First-principles data

Co3Ni2Pd (C2/m, monoclinic) / r²SCAN / μ0M 1.25 T / spin polarization at the Fermi level -67 %
MnS4Se2Ta2 (Cc, monoclinic) / r2SCAN+rVV10 / μ0M 0.002 T / spin polarization at the Fermi level -1 %
CsNpBr6 (C2/c) / r2SCAN+rVV10 / μ0M 0.082 T
Br8Ce2Fr (P-1, triclinic) / r2SCAN+U / μ0M 0.027 T